DFT results

With r2SCAN, we obtain for tetragonal Mn2B [I4/mcm] an ε″ (interband, 0.5 eV) of 46, an ε″ (interband, 0.75 eV) of 45, an ε″ (interband, 1 eV) of 39, an ε″ (interband, 1.25 eV) of 40, an ε″ (interband, 1.5 eV) of 31 and an ε″ (interband, 2 eV) of 29.

Calculations on PdIr4La2Ge3 [#115] with r2SCAN yield an ε″ (interband, 0.5 eV) of 81, an ε″ (interband, 0.75 eV) of 32, an ε″ (interband, 1 eV) of 29, an ε″ (interband, 1.25 eV) of 30, an ε″ (interband, 1.5 eV) of 30 and an ε″ (interband, 2 eV) of 18.

With r2SCAN, we obtain for AuPd2La2 [#65] an ε″ (interband, 0.5 eV) of 52, an ε″ (interband, 0.75 eV) of 32, an ε″ (interband, 1 eV) of 23, an ε″ (interband, 1.25 eV) of 20, an ε″ (interband, 1.5 eV) of 14 and an ε″ (interband, 2 eV) of 11.

Calculations on BaAg9Zn3 [C2/m] with r2SCAN yield an ε″ (interband, 0.5 eV) of 103, an ε″ (interband, 0.75 eV) of 54, an ε″ (interband, 1 eV) of 41, an ε″ (interband, 1.25 eV) of 33, an ε″ (interband, 1.5 eV) of 21 and an ε″ (interband, 2 eV) of 10.

With r2SCAN, we obtain for GaRu2Y6 [#71] an ε″ (interband, 3 eV) of 13 and an ε″ (interband, 5 eV) of 6.1.

With r2SCAN, we obtain for Sn2GaAu [#160] an ε″ (interband, 3 eV) of 13 and an ε″ (interband, 5 eV) of 3.7.

With r2SCAN, we obtain for AuCu3Ba4 [#25] an ε″ (interband, 3 eV) of 6.7 and an ε″ (interband, 5 eV) of 3.0.

With r2SCAN, we obtain for Mo4V [#12] an ε″ (interband, 0.5 eV) of 40, an ε″ (interband, 0.75 eV) of 30, an ε″ (interband, 1 eV) of 40, an ε″ (interband, 1.25 eV) of 37, an ε″ (interband, 1.5 eV) of 35 and an ε″ (interband, 2 eV) of 28.

Calculations on Al2Cu4ZrCa [#187] with r2SCAN yield an ε″ (interband, 3 eV) of 14 and an ε″ (interband, 5 eV) of 6.7.

Calculations on B33 NiTi with r2SCAN yield an ε″ (interband, 3 eV) of 25 and an ε″ (interband, 5 eV) of 9.3.

Calculations on Pt7RhLa2Ge [#38] with r2SCAN yield an ε″ (interband, 3 eV) of 13 and an ε″ (interband, 5 eV) of 7.1.

Calculations on VZrP [#62] with r2SCAN yield an ε″ (interband, 3 eV) of 17 and an ε″ (interband, 5 eV) of 11.

With r2SCAN, we obtain for BaPdCuAl [R3m] an ε″ (interband, 0.5 eV) of 36, an ε″ (interband, 0.75 eV) of 18, an ε″ (interband, 1 eV) of 20, an ε″ (interband, 1.25 eV) of 13, an ε″ (interband, 1.5 eV) of 10 and an ε″ (interband, 2 eV) of 8.0.

With r2SCAN, we obtain for Zn10MgLa [#47] an ε″ (interband, 0.5 eV) of 61, an ε″ (interband, 0.75 eV) of 48, an ε″ (interband, 1 eV) of 49, an ε″ (interband, 1.25 eV) of 41, an ε″ (interband, 1.5 eV) of 37 and an ε″ (interband, 2 eV) of 33.

Calculations on Bi3PdSr [#31] with r²SCAN+rVV10 yield an ε″ (interband, 0.5 eV) of 68, an ε″ (interband, 0.75 eV) of 38, an ε″ (interband, 1 eV) of 30, an ε″ (interband, 1.25 eV) of 27, an ε″ (interband, 1.5 eV) of 23 and an ε″ (interband, 2 eV) of 18.

With r2SCAN, we obtain for Ti6VRh5 [Immm] an ε″ (interband, 0.5 eV) of 67, an ε″ (interband, 0.75 eV) of 53, an ε″ (interband, 1 eV) of 47, an ε″ (interband, 1.25 eV) of 47, an ε″ (interband, 1.5 eV) of 42 and an ε″ (interband, 2 eV) of 24.